Computed values

Formula	Space group	Theory	Result
Na1 Ni8 Si2 Sr5 Zn2	P3̄m1, trigonal	r2SCAN+rVV10	mean surface energy of the equilibrium shape 0.62 J/m²; share of the equilibrium shape on its main form of face 62 %; flatness of the equilibrium shape 3.24; elongation of the equilibrium shape 1; sphericity of the equilibrium shape 0.72; formation energy of a 5 nm particle -0.131 eV per atom
ThPd2	I4/mmm	r²SCAN	mean surface energy of the equilibrium shape 1.25 J/m²; share of the equilibrium shape on its main form of face 43 %; flatness of the equilibrium shape 1.23; elongation of the equilibrium shape 1; sphericity of the equilibrium shape 0.91; formation energy of a 5 nm particle -0.699 eV per atom
Ba2 Nb7 O8 Se2	I4/mmm, tetragonal	r²SCAN	mean surface energy of the equilibrium shape 0.46 J/m²; share of the equilibrium shape on its main form of face 74 %; flatness of the equilibrium shape 5.46; elongation of the equilibrium shape 1; sphericity of the equilibrium shape 0.58; formation energy of a 5 nm particle -2.256 eV per atom
B10 Nb2 S2 Sn1 Ti4	P6̄m2, hexagonal	r²SCAN	mean surface energy of the equilibrium shape 0.60 J/m²; elongation of the equilibrium shape 1